Calculated properties

Calculations on the reaction O-H* + WCl5 → O-WCl4* + HCl at a full inhibitor layer of acetylacetone (enol) (bound by Hacac + OH* → C5H7O2* + H2O; 3.6 per nm²), less one molecule per cell, on a-Al2O3 (7.2 OH/nm²) (1.11 nm² cell, gas at 10 Pa) with transition-state theory on r2SCAN+rVV10 (remark: not checked against measurements; from a constrained structure, not a true saddle; one patch of a glass that a learned potential made; the slab has a lower form; the top may be a constrained point on the way into the layer; with estimated vibrations) yield a log10 of the reactive uptake coefficient at 400 °C of -0.4.
With transition-state theory on ωB97M-V//r2SCAN+rVV10, we obtain for the reaction O-H* + Y(MeCp)3 → O-Y(MeCp)2* + MeCpH (Y(MeCp)3 = tris(methylcyclopentadienyl)yttrium) at a full inhibitor layer of (dimethylamino)trimethylsilane (bound by SiMe3(NMe2) + H* → SiC3H9* + C2H7N; 2.8 per nm²), less one molecule per cell, on amorphous SiO2 with 4.1 OH per nm² (1.45 nm² cell, gas at 10 Pa) (remark: not checked against measurements; one patch of a glass that a learned potential made; the slab has a lower form; with estimated vibrations) a common logarithm of the net per-site reaction rate in s⁻¹ at 150 °C, competition from other reactions ignored of -1.2, a common logarithm of the net per-site reaction rate in s⁻¹ at 250 °C, competition from other reactions ignored of -1.6 and a common logarithm of the net per-site reaction rate in s⁻¹ at 350 °C, competition from other reactions ignored of -1.8.
With transition-state theory on r2SCAN+rVV10, we obtain for the reaction Ru(PhEt)(Et-chd) → C16H21Ru* + H* (by C-H scission, and then H2O leaves to the gas, taking the surface's OH with it; Ru(PhEt)(Et-chd) = (1-ethyl-1,4-cyclohexadiene)(ethylbenzene)ruthenium) on wurtzite CoO(0001) with 5.7 bridging OH per nm² (a model of cobalt's native oxide) (1.40 nm² cell, gas at 10 Pa) (remark: this method missed its lab check on sticking probabilities; a lower path may exist; crowded by its periodic images; with estimated vibrations) a log10 of the forward prefactor in s⁻¹ at 250 °C, with the adsorbed state as the initial state of 13.7 and a log10 of the first-order rate constant for reaction of the adsorbed species, in s⁻¹, at 250 °C of 1.6.
Calculations on tetrakis(dimethylamido)hafnium adsorbed on a full inhibitor layer of butanethiol (bound by BuSH → C4H9S* + ½ H2; 5.0 per nm²), less one molecule per cell, on Mo(110), with half a layer of O in threefold hollows (2×1) (1.82 nm² cell) with r2SCAN+rVV10 (remark: the reference layer relaxed to a lower form) yield a shortest hafnium–hydrogen distance, from the molecule to an inhibitor of 3.40 Å, a height of the precursor's Hf relative to the undisturbed layer's topmost non-H atom of 1.9 Å and a total Bader charge of the adsorbed molecule of 0.02 e.
Calculations on the reaction MoCl5 → MoCl4* + Cl* at a full inhibitor layer of phenylphosphonic acid (bound by PhPO3H2 → PC6H6O3* + ½ H2; 4.5 per nm²), less one molecule per cell, on clean (100)-oriented TiN surface (1.78 nm² cell, gas at 10 Pa) with transition-state theory on r2SCAN+rVV10 (remark: not checked against measurements; each molecule is taken to wait as the bound ion; from a constrained structure, not a true saddle; the adsorbed precursor is ionized, so this holds only at about one per cell; the top may be a constrained point on the way into the layer; with estimated vibrations) yield an Arrhenius Ea of the reaction from the adsorbed state at 400 °C of 0.69 eV, a log10 of the forward prefactor in s⁻¹ at 400 °C, with the adsorbed state as the initial state of 12.2, a log10 of the first-order rate constant for reaction of the adsorbed species, in s⁻¹, at 400 °C of 7.0 and a lg(rf / s⁻¹) per site, reverse reaction excluded, T = 400 °C of 4.1.
Calculations on the reaction Ru(acac)3 → C15H20O6Ru* + H* (by C-H scission; Ru(acac)3 = tris(acetylacetonato)ruthenium) at a full inhibitor layer of butanethiol (bound by BuSH → C4H9S* + ½ H2; 5.7 per nm²), less one molecule per cell, on bare Ru(0001) slab (1.57 nm² cell, gas at 10 Pa) with transition-state theory on rev-vdW-DF2//r2SCAN+rVV10 (remark: not checked against measurements; a product has no bond to the surface, and might desorb; assumes that the H is carried off; with estimated vibrations) yield a common logarithm of the net per-site reaction rate in s⁻¹ at 150 °C, competition from other reactions ignored of -16.9, a common logarithm of the net per-site reaction rate in s⁻¹ at 250 °C, competition from other reactions ignored of -15.0 and a common logarithm of the net per-site reaction rate in s⁻¹ at 350 °C, competition from other reactions ignored of -13.6.
Calculations on tricarbonyl(2,3-dimethylbutadiene)ruthenium adsorbed on OH-functionalized 4H-SiC(0001) with one group on each top-layer Si atom (0.98 nm² cell) with rev-vdW-DF2//r2SCAN+rVV10 (remark: not checked against measurements; on the hexagonally stacked one of this polytype's two terraces) yield an energy of molecular adsorption, with negative values meaning bound of -0.50 eV.
With transition-state theory on r2SCAN+rVV10, we obtain for the reaction N-H* + HfCl4 → N-HfCl3* + HCl at a full inhibitor layer of pinacolborane (bound by HBpin + H* → BC6H12O2* + H2; 1.7 per nm²) on amorphous Si3N4 with 4.3×10¹⁴ cm⁻² NH2 and 4.3×10¹⁴ cm⁻² NH (1.16 nm² cell, gas at 10 Pa) (remark: not checked against measurements; its edge-sharing tetrahedra may be unusually reactive; one patch of a glass that a learned potential made; the separated products may be too high; the slab has a lower form; with estimated vibrations) a kB T² d ln k_des/dT for the gaseous product at 250 °C of 0.55 eV, a log10 of the pre-exponential factor for product desorption in s⁻¹ at 250 °C of 15.8 and a log10 k in s⁻¹ for the product desorption step at 250 °C of 10.5.
With transition-state theory on ωB97M-V//r2SCAN+rVV10, we obtain for the reaction C5H7O2* + H2O → Hacac + OH* at a full inhibitor layer of acetylacetone (enol) (bound by Hacac + OH* → C5H7O2* + H2O; 3.3 per nm²) on a-HfO2 (6.7 OH/nm²) (1.19 nm² cell, gas at 10 Pa) (remark: r2SCAN+rVV10 missed its lab check on layers' densities and losses; a lower path may exist; one patch of a glass that a learned potential made; the saddle may be that of another motion) an Arrhenius Ea of the reaction from the adsorbed state at 250 °C of 1.98 eV, a log10 of the first-order rate constant for reaction of the adsorbed species, in s⁻¹, at 250 °C of -6.5, a log10(k_−1/s⁻¹) for the reverse step at 250 °C of 12.5 and a log10 of the reactive uptake coefficient at 250 °C of -14.9.
With transition-state theory on ωB97M-V//r2SCAN+rVV10, we obtain for the reaction Mo(NtBu)2(NMe2)* + H2 → MoH(NtBu)(NHtBu)(NMe2)* (with further changes of bonds) on amorphous TiO2 at a coverage of 4.1 OH/nm² after conversion of one O-H* site to O-Mo(NᵗBu)₂(NMe₂)* by Mo(NᵗBu)₂(NMe₂)₂ with release of HNMe₂ (1.46 nm² cell, gas at 10 Pa) (remark: not checked against measurements; one patch of a glass that a learned potential made; other bonds change too; the precursor's own reaction is doubtful; with estimated vibrations) a log10 of the first-order rate constant for reaction of the adsorbed species, in s⁻¹, at 250 °C of 6.4.
With transition-state theory on rev-vdW-DF2//r2SCAN+rVV10, we obtain for MoCl5 adsorbed on a full inhibitor layer of butanethiol (bound by BuSH → C4H9S* + ½ H2; 6.1 per nm²), less one molecule per cell, on bare W(110) slab (1.48 nm² cell) (remark: not checked against measurements; it binds more strongly between the inhibitors; the adsorbed precursor is ionized, so this holds only at about one per cell; the reference layer relaxed to a lower form; with estimated vibrations) an activation energy of non-dissociative desorption at 400 °C (Arrhenius) of 1.61 eV, a common logarithm of k_des in s⁻¹ for the molecularly adsorbed species leaving intact at 250 °C of 1.3, a common logarithm of k_des in s⁻¹ for the molecularly adsorbed species leaving intact at 400 °C of 4.8 and a common logarithm of k_des in s⁻¹ for the molecularly adsorbed species leaving intact at 550 °C of 7.0.
With optB88-vdW//r2SCAN+rVV10, we obtain for the reaction Cl* + Si3H8 → SiH3* + SiH2(SiH3)Cl on dimerized (100) face of Si0.5Ge0.5 (2×1 reconstruction, every dimer atom singly Cl-terminated) (1.22 nm² cell) (remark: r2SCAN+rVV10 missed its lab check on barriers; a lower path may exist; one random arrangement of the alloy) an activation barrier relative to the adsorbed state of 1.78 eV and an apparent activation energy relative to the separated reactants of 1.32 eV.
With RPBE//r2SCAN+rVV10, we obtain for the reaction Ru(acac)3 → C15H20O6Ru* + H* (by C-H scission; Ru(acac)3 = tris(acetylacetonato)ruthenium) on bare Pt(111) slab (1.67 nm² cell) (remark: r2SCAN+rVV10 missed its lab check on barriers; its electronic state is in doubt) an apparent activation energy relative to the separated reactants of 2.75 eV.
Calculations on the reaction O-H* + HfCl4 → O-HfCl3* + HCl at a full inhibitor layer of pyridine (bound by pyridine → C5H4N* + H*; 2.0 per nm²) on amorphous MoO3 slab with a surface OH density of 4.1 per nm², modeling the native oxide on molybdenum (1.46 nm² cell) with rev-vdW-DF2//r2SCAN+rVV10 (remark: not checked against measurements; one patch of a glass that a learned potential made) yield a ΔE_rxn (separated reactants → separated products) of -1.12 eV.
With transition-state theory on optB88-vdW//r2SCAN+rVV10, we obtain for the reaction Mo(CO)2(NO)* + H2 → MoH(CO)2(NO)* + H* (with that H on an atom that held the fragment) on amorphous WO3 with 4.1 OH per nm² (a model of tungsten's native oxide), carrying the product of O-H* + Mo(MeCp)(CO)2(NO) → O-Mo(CO)2(NO)* + MeCpH (1.46 nm² cell, gas at 10 Pa) (remark: not checked against measurements; a lower path may exist; includes a rearrangement of the surface; one patch of a glass that a learned potential made; the path was followed in a higher electronic state; the precursor's own reaction is doubtful; with estimated vibrations) a log10 of the first-order rate constant for reaction of the adsorbed species, in s⁻¹, at 250 °C of 1.1.
Calculations on the reaction Ru(chd)(C6H5)* + H2 → Ru(C6H5)(H2)* + chd (with the co-reactant's H-H bond parted) on Cu2O(100) with 5.6 bridging OH per nm² (a model of copper's native oxide), carrying the product of Ru(C6H6)(chd) → C12H13Ru* + H* (by C-H scission, and then H2O leaves to the gas, taking the surface's OH with it) (1.43 nm² cell, gas at 10 Pa) with transition-state theory on optB88-vdW//r2SCAN+rVV10 (remark: not checked against measurements; a higher saddle may lie on the way; a lower path may exist; an unconfirmed saddle; the precursor's own reaction is doubtful; the saddle may be that of another motion; with estimated vibrations) yield a common logarithm of the net per-site reaction rate in s⁻¹ at 150 °C, competition from other reactions ignored of -9.1, a common logarithm of the net per-site reaction rate in s⁻¹ at 250 °C, competition from other reactions ignored of -6.6, a common logarithm of the net per-site reaction rate in s⁻¹ at 350 °C, competition from other reactions ignored of -4.9 and a common logarithm of the net per-site reaction rate in s⁻¹ at 450 °C, competition from other reactions ignored of -3.7.